Compound	System	Theory	Remark	Result
reaction Ru(cymene)(tmm)(g) + 28 H2O(g) → Ru(s) + 14 CO2(g) + 38 H2(g)	cymene: p-cymene, tmm: trimethylenemethane	RPBE//rev-vdW-DF2	this method missed its lab check, putting depositions too far uphill	ZPE-uncorrected reaction energy (electronic energies only) 11.88 eV; reaction free energy ΔG(T = 200 °C, pi = 1 bar for each gas) -6.63 eV; reaction free energy ΔG(T = 300 °C, pi = 1 bar for each gas) -9.09 eV; reaction free energy ΔG(T = 400 °C, pi = 1 bar for each gas) -11.64 eV
amorphous Si3N4 with 4.3 NH2 and 4.3 NH per nm²	reaction N-H* + Ru(PhEt)(Et-chd) → N-Ru(Et-chd)(PhEt·H)* (Ru(PhEt)(Et-chd) = (1-ethyl-1,4-cyclohexadiene)(ethylbenzene)ruthenium) at a full inhibitor layer of butanal (bound by butanal → C4H8O*; 0.9 per nm²), 1.16 nm² cell, gas at 10 Pa	transition-state theory on r²SCAN+rVV10	not checked against measurements; an unconfirmed saddle; its edge-sharing tetrahedra may be unusually reactive; one patch of a glass that a learned potential made; the product can fall back, so it assumes a further step that takes 1 s; the slab has a lower form; with estimated vibrations	log10 of net reaction events per site per second at 150 °C, disregarding competing reactions -18.5; log10 of net reaction events per site per second at 250 °C, disregarding competing reactions -18.0; log10 of net reaction events per site per second at 350 °C, disregarding competing reactions -17.6